First-principles data

Within DFT (r2SCAN), Cu₃Rh (#139) is found to have a lattice parameter a of 3.683 Å, a c-axis length of 7.163 Å, a density ρ of 10.03 g/cc, a mean NN distance of 2.569 Å and a minimum nearest-neighbour distance of 2.569 Å.
Within DFT (r2SCAN), Al₅As₄InSb₂ (#6) is found to have an atomic volume of 26 Å3/atom.